DFT results

RbGaThBr6 (P-31c) by DFT-HSE06 => calculated bandgap energy 4.49 eV
Ag3CdCl8 (C2/m) by DFT-HSE06 => calculated bandgap energy 0.84 eV